Compound & Symmetry & System & Theory & Result & experiment \\
\hline
hexagonal Ti4Ga3C6 & P63/mmc & - & r2SCAN meta-GGA & volume 10.9 A^3/atom & - \\
beta-NaFeO2-type ZnGeN2 & - & - & HSE06 hybrid DFT & calculated smallest direct band-gap energy Eg,dir 3.25 eV & band gap = 3.3 eV (approximate value) \\
tetragonal TiNiIr2 & P4/mmm & - & r2SCAN meta-GGA & volume 13.4 A^3/atom & - \\
orthorhombic Y2TeSe2 & Pnma & - & r2SCAN+rVV10 & density 5.83 g/cm³; energy above the lowest-energy combination of other phases 41 meV atom⁻¹; energy of cohesion 5.30 eV atom⁻¹ & - \\
orthorhombic Mg2ZnS3 & Cmc21 & - & r2SCAN+rVV10 & density 2.71 g/cm³; energy above the lowest-energy combination of other phases 44 meV atom⁻¹; energy of cohesion 3.84 eV atom⁻¹ & - \\
tetragonal GdZrCu4Si4 & P4/mmm & - & r2SCAN meta-GGA & density 6.82 g/cm³; energy above the lowest-energy combination of other phases 15 meV atom⁻¹; energy of cohesion 4.94 eV atom⁻¹; density of states at the Fermi energy 0.22 per eV per atom & - \\
Bi3SbTe6 & P21/m & Te on Sb's site & the study of a defect in HSE06 (with r2SCAN+rVV10's lattice and size correction) & HSE06 donor ionization energy 0.39 eV; HSE06 defect acceptor level above the VBM 0.57 eV & - \\
tetragonal Cs2CuAuBr6 & I4/mmm & - & r2SCAN+rVV10 & density 5.32 g/cm³; energy above the lowest-energy combination of other phases -10 meV atom⁻¹; energy of cohesion 2.92 eV atom⁻¹ & - \\